Computed values

Q: What does DFT (r2SCAN) give for ordered CaCuP₀.₅As₀.₅ (P6̄m2, no. 187)?
A: The V/N is 19.2 Å^3/atom.

Task: estimate the DFT (PBEsol) result for LiInSi (F-43m).
Answer: V/N 19.8 Å^3/atom